Calculated properties

PBEsol gives trigonal ordered In0.5Sc0.5N in P3m1, trigonal an electron effective mass of 0.20 electron masses.